La3Al4Ge2 (space group P-62m, #189) / SevenNet-l3i5 (machine-learned potential) / volume: 23.3 Å³/atom
NiAg5 (space group Cmmm, #65) / HSEsol / volume: 15.7 Å³/atom